DFT results

When VPt2S5Se in P3m1 is calculated with HSE06+D3(BJ), the near-Fermi-level density of states (DOS, window half-width ≈ 0.2 eV) is 0.049 states/eV per atom, the near-E_F spin polarization is 76.84 % and the maximum atom-resolved spin moment is 1.241 μ_B. When Hf2SiPTe2 in P-4m2 is calculated with rev-vdW-DF2, the near-Fermi-level density of states (DOS, window half-width ≈ 0.2 eV) is 0.220 states/eV per atom, the modulus of rigidity (Hill average) is 37.41 GPa, the VRH-averaged elastic modulus E is 90.98 GPa, the elastic stiffness c11 is 168.8 GPa, the elastic stiffness c12 is 31.94 GPa and the elastic stiffness c13 is 26.25 GPa. When CaIrAl4Si2 in P4/mmm is calculated with DFT-LDA, the near-Fermi-level density of states (DOS, window half-width ≈ 0.2 eV) is 0.203 states/eV per atom. When CoW in Pm-3m (on the lattice of CoFe) is calculated with HSE12s, the near-Fermi-level density of states (DOS, window half-width ≈ 0.2 eV) is 0.454 states/eV per atom, the near-E_F spin polarization is 11.91 % and the maximum atom-resolved spin moment is 2.021 μ_B. When TaPt2 in Cmcm (+0.75% [100] uniaxial strain) is calculated with r2SCAN meta-GGA, the near-Fermi-level density of states (DOS, window half-width ≈ 0.2 eV) is 0.357 states/eV per atom, the strain-induced change in total energy is 0.964 meV atom⁻¹ and the uniaxial stress (tension positive) is 2.586 GPa. We ran vdW-DF-C09 on Pt2Cu3 in R-3m ((0001) biaxial strain, ε_∥ = +2.4%, ε_⊥ = 0) and found that its near-Fermi-level density of states (DOS, window half-width ≈ 0.2 eV) is 0.396 states/eV per atom, its strain-induced change in total energy is 22.95 meV atom⁻¹ and its mean in-plane stress (negative in compression) is 10.66 GPa. We ran HSE03+SOC on TiTaNi2Al4 in Pmm2 and found that its near-Fermi-level density of states (DOS, window half-width ≈ 0.2 eV) is 0.456 states/eV per atom. When V5Al in Cmmm (under 20 GPa pressure) is calculated with DFT-LDA, the near-Fermi-level density of states (DOS, window half-width ≈ 0.2 eV) is 0.932 states/eV per atom.